2H-SnS2 [P-3m1] was studied in perturbation theory (r²SCAN), where its electronic permittivity, as AMSET was given it equals 6.7. Hf2N2S [Immm] was studied in perturbation theory (r²SCAN), where its electronic permittivity, as AMSET was given it equals 7.1. Within perturbation theory (r²SCAN), ScSb3Te6 [R-3m] is found to have an electronic permittivity, as AMSET was given it of 21.3. Within perturbation theory (r²SCAN), orthorhombic Cu2ZnSiSe4 is found to have an electronic permittivity, as AMSET was given it of 8.0.